Calculations on a neutral missing C atom (v_C) in SnGe2C [#187] (32-atom cell, μi = μi(pure element)) with PBEsol yield a formation energy of -1.2 eV. Calculations on Se substituting for As in B4PAsSb2 [Pmm2] (1 in 8) with r²SCAN (remark: doubtful) yield a substitution energy of 1.4 eV. With PBEsol+DMFT, we obtain for Mg3MnO4 [Pmmm] a largest lasting moment of a d shell in the paramagnet of 4.829 μB and a largest instantaneous moment of a d shell of 4.846 μB. Calculations on a neutral Mg vacancy (site 3 of 3) in Mg3ZrIr4 [P4/mmm] (32-atom cell, from the pure elements) with r2SCAN+SOC (remark: doubtful: it includes the strain energy of another functional's geometry) yield a formation energy of 3.5 eV.